Simulation summary

transition-state theory on ωB97M(2)//PBE0-D3(BJ) predicts that the gas-phase reaction AsH2(NEtMe) → AsH2(NHMe) + C2H4 (remark: not checked against measurements) has a log10 k∞ (s⁻¹) at 200 °C of -17.2, a log10 k∞ (s⁻¹) at 300 °C of -11.9 and a log10 k∞ (s⁻¹) at 400 °C of -8.1.
transition-state theory on CCSD(T)//PBE0-D3(BJ) predicts that the gas-phase reaction In(NEtMe)3 → In(NHMe)(NEtMe)2 + C2H4 (remark: not checked against measurements) has a log10 k∞ (s⁻¹) at 200 °C of -15.2, a log10 k∞ (s⁻¹) at 300 °C of -10.2 and a log10 k∞ (s⁻¹) at 400 °C of -6.7.
transition-state theory on CCSD(T)//PBE0-D3(BJ) predicts that the gas-phase reaction GaMe2(OiPr) → GaMe2(OH) + propene (remark: not checked against measurements) has a log10 k∞ (s⁻¹) at 200 °C of -15.7, a log10 k∞ (s⁻¹) at 300 °C of -10.5 and a log10 k∞ (s⁻¹) at 400 °C of -6.9.
transition-state theory on ωB97M-V//PBE0-D3(BJ) predicts that the gas-phase reaction ZrCl3(StBu) → ZrCl3(SH) + Me2C=CH2 (remark: not checked against measurements) has a log10 k∞ (s⁻¹) at 200 °C of -3.4, a log10 k∞ (s⁻¹) at 300 °C of -0.3 and a log10 k∞ (s⁻¹) at 400 °C of 1.9.
transition-state theory on ωB97M(2)//PBE0-D3(BJ) predicts that the gas-phase reaction InH2(NiPr2) → InH2(NHiPr) + propene (remark: not checked against measurements) has a log10 k∞ (s⁻¹) at 200 °C of -16.2, a log10 k∞ (s⁻¹) at 300 °C of -11.0 and a log10 k∞ (s⁻¹) at 400 °C of -7.3.
transition-state theory on PBE0-D3(BJ) gives the gas-phase reaction SnEt2 → SnHEt + C2H4 (remark: not checked against measurements; the saddle lies below the separated products) a log10 k∞ (s⁻¹) at 200 °C of 3.7, a log10 k∞ (s⁻¹) at 300 °C of 5.4 and a log10 k∞ (s⁻¹) at 400 °C of 6.6.
transition-state theory on PBE0-D3(BJ) predicts that the gas-phase reaction Si(NHEt)(OMe)3 → SiH(OMe)3 + HN=CHMe (remark: not checked against measurements) has a log10 k∞ (s⁻¹) at 200 °C of -21.6, a log10 k∞ (s⁻¹) at 300 °C of -15.5 and a log10 k∞ (s⁻¹) at 400 °C of -11.3.
transition-state theory on ωB97M-V//PBE0-D3(BJ) gives the gas-phase reaction SeH(NHMe) → Se + MeNH2 (remark: not checked against measurements; the products need a change of spin) a log10 k∞ (s⁻¹) at 200 °C of -3.6, a log10 k∞ (s⁻¹) at 300 °C of -0.7 and a log10 k∞ (s⁻¹) at 400 °C of 1.4.
transition-state theory on r2SCAN-D4//PBE0-D3(BJ) predicts that the gas-phase reaction Ga(OEt) → GaH + MeCHO (remark: not checked against measurements; the saddle lies below the separated products) has a log10 k∞ (s⁻¹) at 200 °C of -5.0, a log10 k∞ (s⁻¹) at 300 °C of -1.4 and a log10 k∞ (s⁻¹) at 400 °C of 1.0.
transition-state theory on ωB97M-V//PBE0-D3(BJ) gives the gas-phase reaction MoHF5 → MoF4 + HF (remark: not checked against measurements; the products need a change of spin) a log10 k∞ (s⁻¹) at 200 °C of 6.5, a log10 k∞ (s⁻¹) at 300 °C of 7.7 and a log10 k∞ (s⁻¹) at 400 °C of 8.6.
transition-state theory on ωB97M(2)//PBE0-D3(BJ) gives the gas-phase reaction ZnH(OMe) → ZnH2 + HCHO (remark: not checked against measurements) a log10 k∞ (s⁻¹) at 200 °C of -4.7, a log10 k∞ (s⁻¹) at 300 °C of -1.5 and a log10 k∞ (s⁻¹) at 400 °C of 0.7.
transition-state theory on ωB97M(2)//PBE0-D3(BJ) gives the gas-phase reaction In(OEt)3 → InH(OEt)2 + MeCHO (remark: not checked against measurements) a log10 k∞ (s⁻¹) at 200 °C of -1.4, a log10 k∞ (s⁻¹) at 300 °C of 1.2 and a log10 k∞ (s⁻¹) at 400 °C of 3.0.
transition-state theory on ωB97M(2)//PBE0-D3(BJ) predicts that the gas-phase reaction TeH(NEt2) → TeH(NHEt) + C2H4 (remark: not checked against measurements) has a log10 k∞ (s⁻¹) at 200 °C of -16.4, a log10 k∞ (s⁻¹) at 300 °C of -11.1 and a log10 k∞ (s⁻¹) at 400 °C of -7.4.
transition-state theory on CCSD(T)//PBE0-D3(BJ) predicts that the gas-phase reaction GaH2(NiPr2) → GaH + HNiPr2 (remark: not checked against measurements) has a log10 k∞ (s⁻¹) at 200 °C of -12.5, a log10 k∞ (s⁻¹) at 300 °C of -7.9 and a log10 k∞ (s⁻¹) at 400 °C of -4.8.
transition-state theory on PBE0-D3(BJ) predicts that the gas-phase reaction Si(NMe2)3(OEt) → SiH(NMe2)3 + MeCHO (remark: not checked against measurements) has a log10 k∞ (s⁻¹) at 200 °C of -19.1, a log10 k∞ (s⁻¹) at 300 °C of -13.5 and a log10 k∞ (s⁻¹) at 400 °C of -9.5.
transition-state theory on r2SCAN-D4//PBE0-D3(BJ) gives the gas-phase reaction AlCl2(OEt) → AlHCl2 + MeCHO (remark: not checked against measurements; the saddle lies below the separated products) a log10 k∞ (s⁻¹) at 200 °C of -3.1, a log10 k∞ (s⁻¹) at 300 °C of 0.7 and a log10 k∞ (s⁻¹) at 400 °C of 2.6.
transition-state theory on ωB97M-V//PBE0-D3(BJ) gives the gas-phase reaction Si(NEt2)(OMe)3 → SiH(OMe)3 + EtN=CHMe (remark: not checked against measurements) a log10 k∞ (s⁻¹) at 200 °C of -21.2, a log10 k∞ (s⁻¹) at 300 °C of -15.3 and a log10 k∞ (s⁻¹) at 400 °C of -11.0.
transition-state theory on CCSD(T)//PBE0-D3(BJ) gives the gas-phase reaction Si(nPr)Cl3 → SiHCl3 + propene (remark: not checked against measurements) a log10 k∞ (s⁻¹) at 200 °C of -23.2, a log10 k∞ (s⁻¹) at 300 °C of -16.8 and a log10 k∞ (s⁻¹) at 400 °C of -12.3.
transition-state theory on ωB97M(2)//PBE0-D3(BJ) gives the gas-phase reaction Ca(OtBu)2 → Ca(OH)(OtBu) + Me2C=CH2 (remark: not checked against measurements) a log10 k∞ (s⁻¹) at 200 °C of -16.3, a log10 k∞ (s⁻¹) at 300 °C of -11.1 and a log10 k∞ (s⁻¹) at 400 °C of -7.5.
transition-state theory on CCSD(T)//PBE0-D3(BJ) gives the gas-phase reaction TiCl3(NHEt) → TiCl3(NH2) + C2H4 (remark: not checked against measurements) a log10 k∞ (s⁻¹) at 200 °C of -19.7, a log10 k∞ (s⁻¹) at 300 °C of -13.8 and a log10 k∞ (s⁻¹) at 400 °C of -9.7.
transition-state theory on ωB97M(2)//PBE0-D3(BJ) gives the gas-phase reaction Ta(tBu)F4 → TaHF4 + Me2C=CH2 (remark: not checked against measurements) a log10 k∞ (s⁻¹) at 200 °C of -2.7, a log10 k∞ (s⁻¹) at 300 °C of 0.0 and a log10 k∞ (s⁻¹) at 400 °C of 1.9.
transition-state theory on ωB97M(2)//PBE0-D3(BJ) gives the gas-phase reaction Ge(NHtBu)4 → Ge(NH2)(NHtBu)3 + Me2C=CH2 (remark: not checked against measurements) a log10 k∞ (s⁻¹) at 200 °C of -17.1, a log10 k∞ (s⁻¹) at 300 °C of -11.9 and a log10 k∞ (s⁻¹) at 400 °C of -8.2.
transition-state theory on PBE0-D3(BJ) predicts that the gas-phase reaction SiMe3(iBu) → SiHMe3 + Me2C=CH2 (remark: not checked against measurements) has a log10 k∞ (s⁻¹) at 200 °C of -23.8, a log10 k∞ (s⁻¹) at 300 °C of -17.4 and a log10 k∞ (s⁻¹) at 400 °C of -12.8.
transition-state theory on r2SCAN-D4//PBE0-D3(BJ) predicts that the gas-phase reaction Ca(OEt)2 → CaH(OEt) + MeCHO (remark: not checked against measurements; the saddle lies below the separated products) has a log10 k∞ (s⁻¹) at 200 °C of -6.6, a log10 k∞ (s⁻¹) at 300 °C of -2.1 and a log10 k∞ (s⁻¹) at 400 °C of 1.0.
transition-state theory on ωB97M-V//PBE0-D3(BJ) predicts that the gas-phase reaction SbH2(SMe) → SbH + MeSH (remark: not checked against measurements; the products need a change of spin) has a log10 k∞ (s⁻¹) at 200 °C of -4.3, a log10 k∞ (s⁻¹) at 300 °C of -1.2 and a log10 k∞ (s⁻¹) at 400 °C of 1.0.
transition-state theory on CCSD(T)//PBE0-D3(BJ) gives the gas-phase reaction GaH2(NiPr2) → GaH2(NHiPr) + propene (remark: not checked against measurements) a log10 k∞ (s⁻¹) at 200 °C of -19.0, a log10 k∞ (s⁻¹) at 300 °C of -13.3 and a log10 k∞ (s⁻¹) at 400 °C of -9.3.
transition-state theory on ωB97M-V//PBE0-D3(BJ) gives the gas-phase reaction SbH2(NEtMe) → SbH2(NHMe) + C2H4 (remark: not checked against measurements) a log10 k∞ (s⁻¹) at 200 °C of -16.4, a log10 k∞ (s⁻¹) at 300 °C of -11.2 and a log10 k∞ (s⁻¹) at 400 °C of -7.5.
transition-state theory on ωB97M-V//PBE0-D3(BJ) gives the gas-phase reaction SbH2F → SbH + HF (remark: not checked against measurements; the products need a change of spin) a log10 k∞ (s⁻¹) at 200 °C of -11.2, a log10 k∞ (s⁻¹) at 300 °C of -6.9 and a log10 k∞ (s⁻¹) at 400 °C of -3.8.
transition-state theory on r2SCAN-D4//PBE0-D3(BJ) predicts that the gas-phase reaction TiCp(NMe2)3 → TiCpH(NMe2)2 + MeN=CH2 (remark: not checked against measurements) has a log10 k∞ (s⁻¹) at 200 °C of -10.9, a log10 k∞ (s⁻¹) at 300 °C of -6.9 and a log10 k∞ (s⁻¹) at 400 °C of -4.0.
transition-state theory on PBE0-D3(BJ) predicts that the gas-phase reaction Si(NMe2)3(OiPr) → SiH(NMe2)3 + Me2CO (remark: not checked against measurements) has a log10 k∞ (s⁻¹) at 200 °C of -17.9, a log10 k∞ (s⁻¹) at 300 °C of -12.5 and a log10 k∞ (s⁻¹) at 400 °C of -8.6.
transition-state theory on CCSD(T)//PBE0-D3(BJ) predicts that the gas-phase reaction Ge(NMe2)2 → GeH(NMe2) + MeN=CH2 (remark: not checked against measurements) has a log10 k∞ (s⁻¹) at 200 °C of -3.9, a log10 k∞ (s⁻¹) at 300 °C of -0.8 and a log10 k∞ (s⁻¹) at 400 °C of 1.4.
transition-state theory on CCSD(T)//PBE0-D3(BJ) gives the gas-phase reaction Sn(NEtMe)2 → SnH(NEtMe) + MeN=CHMe (remark: not checked against measurements) a log10 k∞ (s⁻¹) at 200 °C of -1.6, a log10 k∞ (s⁻¹) at 300 °C of 1.1 and a log10 k∞ (s⁻¹) at 400 °C of 2.9.